{"compound": "CaScBi", "space_group": "I4/mmm, #139", "method": "r2SCAN+rVV10", "density [g/cm³]": 5.69, "energy above competing phases [meV/atom]": -5, "cohesive energy [eV/atom]": 3.82, "states at Fermi level [per eV per atom]": 0.46}
{"compound": "Sr2MgP2", "space_group": "Cmc21, #36", "method": "the study of doping limits (r2SCAN, against HSE06's band edges)", "n-type doping limit below the conduction-band bottom [eV]": -0.20}
{"compound": "NaLiW4O12", "space_group": "Amm2, #38", "method": "r2SCAN", "volume [Å³ per atom]": 12.3}
{"compound": "Ga2GeSe", "space_group": "I-42d, #122", "method": "the study of doping limits (r2SCAN, against HSE06's band edges)", "n-type doping limit below the conduction-band bottom [eV]": 0.15, "p-type doping limit above the valence-band top [eV]": 0.14, "lower doping limit [eV]": 0.14}
{"compound": "BiTeSe", "space_group": "C2/m, #12", "method": "HSE06", "calculated least direct gap [eV]": 1.18, "calculated band gap with spin-orbit coupling [eV]": 0.42}
{"compound": "Ag2GeTe2S", "space_group": "Cmc21, #36", "system": "interstitial sodium atom (Na_i)", "method": "the study of a defect in DD-RSH-CAM (with r2SCAN+rVV10's lattice and size correction)", "defect's donor level by DD-RSH-CAM, below the conduction-band bottom [eV]": 0.48, "defect's acceptor level by DD-RSH-CAM, above the valence-band top [eV]": 0.41, "defect's deepest level by DD-RSH-CAM, from the nearer band edge [eV]": 0.41}
{"compound": "tellurium dioxide (TeO2)", "space_group": "P212121, #19", "method": "r2SCAN+rVV10", "formation energy [eV per atom]": -1.12, "measured": "TeO2 (P41212): formation enthalpy -77.69 kcal/mol, or -1.123 eV/atom (298 K)"}
{"compound": "LiRuGe4", "space_group": "I4/mcm, #140", "method": "r2SCAN", "formation energy [eV per atom]": -0.19}
{"compound": "Ag2BeSnTe4", "space_group": "I-4, #82", "method": "DD-r2SCANH with spin-orbit coupling", "calculated band gap [eV]": 0.91}
{"compound": "CaRu2B2", "space_group": "I4/mmm, #139", "method": "a search for other structures (r2SCAN, from learned potentials' guesses)", "height above the crystal of the lowest other structure that a search finds [meV per atom]": 163}
{"compound": "Co3Ir", "space_group": "Pm-3m, #221", "system": "(221) slab", "method": "r2SCAN", "surface energy [J/m²]": 2.48}
{"compound": "Ag6TcF12", "space_group": "R-3, #148", "method": "r2SCAN", "net magnetic moment [μB per atom]": 0.05}
{"compound": "Tl2CdBr2Cl2", "space_group": "Ama2, #40", "system": "(211) slab", "method": "r2SCAN+rVV10", "remark": "perhaps lowered by a distortion", "surface energy [J/m²]": 0.28}
{"compound": "Li17IrTa18O36", "space_group": "P-3m1", "method": "r2SCAN", "density [g/cm³]": 9.87, "energy above competing phases [meV/atom]": 129, "cohesive energy [eV/atom]": 6.34}
{"compound": "CaSnF6", "space_group": "R-3, #148", "method": "r2SCAN+U", "formation energy [eV per atom]": -3.34}
{"compound": "SrInSnH", "space_group": "P3m1, #156", "method": "r2SCAN+rVV10", "net magnetic moment [μB per atom]": 0.00}